{"formula": "gas-phase reaction Al(CH3CH(CH3)O)Cl2 → AlHCl2 + CH3C(CH3)O", "xc": "RPBE//PBE0-D3(BJ)", "remark": "the same calculation in ωB97M-V missed its lab check on main-group barriers; the saddle lies below the separated products", "activation enthalpy at 298 K (one step) [kJ/mol]": 102.4}
{"formula": "CuAl2", "sg": "I4/mcm", "case": "interstitial F, most stable site, F next to 2 Al, F taken from HF with release of H2", "xc": "RPBE on rescaled r2SCAN geometries", "remark": "not checked against measurements", "solution energy (without zero-point energy) [eV]": 0.03, "solution energy (with zero-point energy from r2SCAN) [eV]": -0.02}
{"formula": "a-InGaZnO (In:Ga:Zn = 2:1:1)", "case": "Zn atom (bonded to 5 O; 2.59 Å from the defect) at interstitial H (charge -1; as a hydroxyl; nearest metals Ga at 2.4 Å, Zn at 2.6 Å, Ga at 2.6 Å, Ga at 2.6 Å and In at 2.9 Å)", "xc": "HSE06 on r2SCAN geometries", "remark": "such values missed their lab check; a learned potential made the glass; the structure isn't a minimum in HSE06; metals trap two of the electrons, and in HSE06 such forms are almost never as stable as charge +1; includes a lasting rearrangement of the glass", "quadrupole coupling C_Q of ⁶⁷Zn [MHz]": -26.9}
{"formula": "x = 1.5 composition of a-SiOₓ modeled by Si44O66", "case": "reaction Si-Si + H2O → Si-OH + H-Si of one molecule with one Si-Si bond, scission of a representative 2.31 Å Si–Si bond, attacked end attached to 1 O and 3 Si, leaving end to 3 O and 1 Si at 105°, 111° and 116° relative to the scissile bond", "xc": "r2SCAN+rVV10", "remark": "the glass is a bond-switching model; other bonds change too", "zero-point correction to the transition-state energy (relative to the free gas and the empty glass) [eV]": -0.05}
{"formula": "Mg + Te system (two neutral atoms in free space)", "case": "lowest state found, V(r)/(Z_1Z_2e²/4πε_0r)", "xc": "scalar-relativistic r2SCAN", "remark": "not checked against measurements", "screening function (2 Å apart)": 4.49e-05, "screening function (2.2 Å apart)": -0.000302, "screening function (2.4 Å apart)": -0.000445}
{"formula": "diffusion of the Si vacancy along the coincidence interface of Si-terminated CoSi2(111) with bcc Ta(110)", "case": "surface cell ratio 5:8, misorientation 24.7°, Ta strain ε1 = 0.5%, ε2 = -1.5%", "xc": "r2SCAN", "remark": "this method missed its lab check; an idealized interface", "migration barrier (along [-101]) [eV]": 2.25, "migration barrier (along [1-21]) [eV]": 2.25, "migration barrier in the easiest direction minus the bulk's [eV]": 0.33, "migration barrier in the easiest direction minus the bulk's, plus the segregation energy [eV]": -1.22}
{"formula": "the bcc Mo(110) / 7.1 Cl atoms per nm² / bcc W(110) junction", "case": "listed from the bottom up, strained by up to 0.3%, close-packed rows parallel", "xc": "PBEsol + SOC + Landauer transport", "remark": "the same calculation in r2SCAN missed its lab check on sharp joins of pure metals; an idealized interface; a lower structure may exist", "specific resistance [fΩ m²]": 1.85, "mean electron reflection probability (incident from the lower Mo) [%]": 71.0, "mean electron reflection probability (incident from the upper W) [%]": 54.9, "Landauer conductance per area [×10¹⁵ S/m²]": 0.3396}
{"formula": "the gas-phase reaction HfI4 + Si(NH2)(OSiH3)3 → Hf(NH2)I3 + SiI(OSiH3)3", "case": "second reactant: a molecular model of an amino group on oxide; surface modeled: silicon oxynitride", "xc": "transition-state theory with Eckart tunneling on ωB97M-V//ωB97X-D3(BJ)", "remark": "not checked against measurements; the pair has a much lower bound form, so the molecule may stay on the site instead; another of the model's groups binds in the highest saddle, which may lie too low", "log10 of the reaction probability per collision (100 °C, high-pressure limit)": -10.6, "log10 of the reaction probability per collision (200 °C, high-pressure limit)": -10.1, "log10 of the reaction probability per collision (300 °C, high-pressure limit)": -9.8, "log10 of the reaction probability per collision (400 °C, high-pressure limit)": -9.5}